compound & system & functional & remark & log10(k$_f$/s⁻¹) with zero-point energy correction at 125 °C & log10(k$_f$/s⁻¹) with zero-point energy correction at 400 °C \\
\hline
Ge dangling bond (back-bonds to two Ge and one Si) near the interface of SiO$_2$ on strain-relaxed Si$_{0.25}$Ge$_{0.75}$(001) & 0.5 Å into the Si0.25Ge0.75 from interface 2, total charge 0, reaction: Ge• + H2O → Ge-OH + H & r²SCAN + transition-state theory with a kT/h prefactor & one path at one site in one model; the released atom ends up bonded, not free; an end point may not be fully relaxed; more than one step, with one saddle converged; not checked against measurements & -7.4 & 1.1 \\